Computed values

compound  space group  system  functional  result  lab value
cubic vacancy-ordered double perovskite Rb2TeI6  -  -  r²SCAN+rVV10  net spin moment 0.00 Bohr magnetons per atom  -
RbCdAs  P4/nmm, #129  -  r²SCAN+rVV10  shear elastic modulus 16 GPa; E-modulus 40 GPa  -
Mn3InF9  Cm, #8  -  r²SCAN+U  net spin moment 0.00 Bohr magnetons per atom  -
Mn2CoZn  P4/nmm, #129  -  r²SCAN  calculated energy band gap 0.00 eV  -
LiTa3Ir3AlSn2  Imm2, #44  -  r²SCAN  crystallographic density D_x 13.11 g/cm3; decomposition energy (negative if stable) 5 meV atom⁻¹; E_coh 6.33 eV atom⁻¹  -
MnZn2  Fd-3m  (331) surface  r²SCAN  E_vac − E_F 4.02 eV  -
CoRu7  P-6m2, #187  -  r²SCAN  net spin moment 0.00 Bohr magnetons per atom  -
Ag3VS4  P-43m, #215  -  r²SCAN  ion-clamped dielectric constant (r²SCAN) 5.29  -
CaNb3O6  Immm, #71  -  HSE06  calculated energy band gap 0.47 eV  -
AlPO4  I41  (101) surface  r²SCAN  surface formation energy 0.21 J/m²  -
YFe2SiC  Cmcm, #63  -  PBEsol  crystallographic density D_x 6.29 g/cm3; D(E_F) 0.78 per eV per atom  -
MnAl  P42/mmc, #131  -  r²SCAN  highest magnetic moment on any atom 3.24 μ_B; μ_0M_s 1.25 T; absolute value of the spin polarization at E_F 25 %; energy by which FM order is favored over the best competing order 12 meV per magnetic atom  MnAl (L1_0, P4/mmm): saturation magnetisation 0.704 T; MnAl (τ, P4/mmm): ordered moment 1.94 μB (for Mn)
BaNi2HfO6  Pmm2, #25  -  r²SCAN+U  mean atomic volume 12.2 Å³/atom  -
(310) Li8Au surface  I4/mmm, #139  -  r²SCAN  E_vac − E_F 2.89 eV  -
LaF3  Pm-3n, #223  -  r²SCAN  calculated energy band gap 5.41 eV  LaF3 (P-3c1): band gap 9.7 eV
LiTiSCl3  P-31m, #162  -  rev-vdW-DF2  enthalpy of formation -1.74 eV atom⁻¹  -